DFT results

Calculations on p-type carriers in Ga2Th [P6/mmm] with r2SCAN+SOC (remark: The undoped crystal's own electrons and holes change the coefficient by 10 μV/K or more up to 10²¹ per cm³ at 300 K, up to 10²¹ at 600 K and up to 10²¹ at 900 K, and the second set's often at heavier doping and lower temperature too. Those values, of which some even have their sign reversed, hang on the overlap, and on giving electrons and holes the same relaxation time. r2SCAN can close a real gap) yield a Seebeck coefficient at 300 K and a carrier concentration of 1e+18 cm⁻³ of -37 μV K⁻¹, a Seebeck coefficient at 300 K and a carrier concentration of 1e+19 cm⁻³ of -37 μV K⁻¹, a Seebeck coefficient at 300 K and a carrier concentration of 1e+20 cm⁻³ of -37 μV K⁻¹ and a Seebeck coefficient at 300 K and a carrier concentration of 1e+21 cm⁻³ of 12 μV K⁻¹. Calculations on holes in AlRhO3 [P63/mmc] with HSE06+SOC (remark: The holes are so heavy that they may hop rather than move in bands, which the calculation assumes) yield a Seebeck coefficient at 300 K and a carrier concentration of 1e+18 cm⁻³ of 841 μV K⁻¹, a Seebeck coefficient at 300 K and a carrier concentration of 1e+19 cm⁻³ of 642 μV K⁻¹, a Seebeck coefficient at 300 K and a carrier concentration of 1e+20 cm⁻³ of 445 μV K⁻¹ and a Seebeck coefficient at 300 K and a carrier concentration of 1e+21 cm⁻³ of 251 μV K⁻¹. With r2SCAN+SOC, we obtain for electrons in CsCl-type CsAu [Pm-3m] a Seebeck coefficient at 300 K and a carrier concentration of 1e+18 cm⁻³ of -433 μV K⁻¹, a Seebeck coefficient at 300 K and a carrier concentration of 1e+19 cm⁻³ of -240 μV K⁻¹, a Seebeck coefficient at 300 K and a carrier concentration of 1e+20 cm⁻³ of -85 μV K⁻¹ and a Seebeck coefficient at 300 K and a carrier concentration of 1e+21 cm⁻³ of -25 μV K⁻¹. With HSE06+SOC, we obtain for p-type carriers in CuBaTeF [P4/nmm] a Seebeck coefficient at 300 K and a carrier concentration of 1e+18 cm⁻³ of 484 μV K⁻¹, a Seebeck coefficient at 300 K and a carrier concentration of 1e+19 cm⁻³ of 286 μV K⁻¹, a Seebeck coefficient at 300 K and a carrier concentration of 1e+20 cm⁻³ of 102 μV K⁻¹ and a Seebeck coefficient at 300 K and a carrier concentration of 1e+21 cm⁻³ of 38 μV K⁻¹. Calculations on p-type carriers in CdHg2MgSe4 [I-42m] with HSE06+SOC yield a Seebeck coefficient at 300 K and a carrier concentration of 1e+18 cm⁻³ of 504 μV K⁻¹, a Seebeck coefficient at 300 K and a carrier concentration of 1e+19 cm⁻³ of 311 μV K⁻¹, a Seebeck coefficient at 300 K and a carrier concentration of 1e+20 cm⁻³ of 143 μV K⁻¹ and a Seebeck coefficient at 300 K and a carrier concentration of 1e+21 cm⁻³ of 47 μV K⁻¹. With HSE06+SOC, we obtain for p-type carriers in VHgAgO4 [C2] a Seebeck coefficient at 300 K and a carrier concentration of 1e+18 cm⁻³ of 662 μV K⁻¹, a Seebeck coefficient at 300 K and a carrier concentration of 1e+19 cm⁻³ of 464 μV K⁻¹, a Seebeck coefficient at 300 K and a carrier concentration of 1e+20 cm⁻³ of 268 μV K⁻¹ and a Seebeck coefficient at 300 K and a carrier concentration of 1e+21 cm⁻³ of 92 μV K⁻¹. With HSE06+SOC, we obtain for conduction-band electrons in alpha-ZnP2O6 a Seebeck coefficient at 300 K and a carrier concentration of 1e+18 cm⁻³ of -396 μV K⁻¹, a Seebeck coefficient at 300 K and a carrier concentration of 1e+19 cm⁻³ of -206 μV K⁻¹ and a Seebeck coefficient at 300 K and a carrier concentration of 1e+20 cm⁻³ of -65 μV K⁻¹. With HSE06+SOC, we obtain for conduction-band electrons in half-Heusler SnNiZr [F-43m] a Seebeck coefficient at 300 K and a carrier concentration of 1e+18 cm⁻³ of -522 μV K⁻¹, a Seebeck coefficient at 300 K and a carrier concentration of 1e+19 cm⁻³ of -325 μV K⁻¹, a Seebeck coefficient at 300 K and a carrier concentration of 1e+20 cm⁻³ of -143 μV K⁻¹ and a Seebeck coefficient at 300 K and a carrier concentration of 1e+21 cm⁻³ of -38 μV K⁻¹.